DFT results

[r2SCAN meta-GGA] Co4RuZr (F-43m, #216): density of states within about 0.4 eV of the Fermi energy = 0.993 states/eV per atom, spin polarisation of the electronic states near the Fermi level = -54.94 %, largest local magnetic moment (spin contribution) = 1.795 μ_B
[r2SCAN+rVV10] CoZrGe (Pnma, #62): density of states within about 0.4 eV of the Fermi energy = 0.665 states/eV per atom
[r2SCAN meta-GGA] NiCoMn2 (C2/m, #12): density of states within about 0.4 eV of the Fermi energy = 1.248 states/eV per atom, Voigt–Reuss–Hill shear modulus = 139.1 GPa, isotropic Young's modulus in the Voigt–Reuss–Hill (VRH) scheme = 360.3 GPa, highest phonon frequency at q = 0 for the cell used in the calculation = 326.7 cm^-1, ν_H = 0.295, polycrystalline longitudinal sound velocity = 7.182 km s⁻¹
[HISS] Ru2LaSrGe2 (P4mm, #99): density of states within about 0.4 eV of the Fermi energy = 0.493 states/eV per atom